First-principles data

According to HSE06, the (11-20) surface of KScO2 [R-3m, no. 166] (thickness t = 8.0 Å) has a computed energy gap of 3.5 eV.